Calculated properties

PET-OMat-S (machine-learned potential) predicts that a neutral vacancy on the Ge sublattice (V(Ge)) (next to 3 Si and 1 Sn) in Sn4Si3Ge5 [P3m1] (36-atom supercell, referenced to the pure elements) has a formation energy E_f of 1.63 eV.
r2SCAN+rVV10 predicts that TiW2NbSe8 [P-6m2] has an average DOS within approximately ±0.4 eV of the Fermi level of 0.331 states/eV per atom.
HSE06 predicts that a N-for-O substitution (N(O)) (3-fold site) in NaLa2C3O9F [P-6m2] (substitution level 1/27) has a calculated widest band gap in the vicinity of the Fermi level of 3.486 eV, a calculated HOMO-LUMO energy gap ΔE_HL of 3.486 eV, a net spin magnetic moment per cell of 1 μ_B and a maximum spin magnetic moment on a single atom of 0.456 μ_B.
HSEsol gives CsCrTe2 [R3m] a calculated widest band gap in the vicinity of the Fermi level of 0.783 eV, a calculated HOMO-LUMO energy gap ΔE_HL of 0.783 eV and a maximum spin magnetic moment on a single atom of 3.432 μ_B.
r2SCAN+SOC gives the (11-20) surface of Zr3N2 [R3m] (6.4 Å film) an average DOS within approximately ±0.2 eV of the Fermi level of 0.759 states/eV per atom.
PET-MAD-S 1.6+D3(BJ) (machine-learned potential) predicts that WSTe [Amm2] has a volume of 21.2 A^3/atom.
HSE06 gives the (110) surface of Mg4Y5Zn [P4/mmm] (10.3 Å film) an average DOS within approximately ±0.2 eV of the Fermi level of 1.018 states/eV per atom.
r2SCAN+rVV10 gives a nanosheet of TaMoS2Se2 [Pmc2_1] (2-layer) an average DOS within approximately ±0.2 eV of the Fermi level of 0.459 states/eV per atom.
r2SCAN predicts that Cs2SnHg2Te4 [P-1] has a calculated widest band gap in the vicinity of the Fermi level of 0.365 eV and a calculated HOMO-LUMO energy gap ΔE_HL of 0.365 eV.
PBEsol predicts that the SrCuIn3(100) surface [I4mm] (6.7 Å thick layer) has a work function of 3.76 eV.
PET-OMat-S (machine-learned potential) predicts that a neutral Zn-on-W antisite in WZn6 [Fm-3m] (28-atom cell, Zn-rich) has a formation energy E_f of 1.07 eV.
HSE06 predicts that a Rh-for-Pd substitution (Rh(Pd)) in L12 FePd3 [Pm-3m] (substitution level 1/24) has an average DOS within approximately ±0.4 eV of the Fermi level of 0.400 states/eV per atom, a spin polarisation near the Fermi level of -31.26 % and a maximum spin magnetic moment on a single atom of 3.839 μ_B.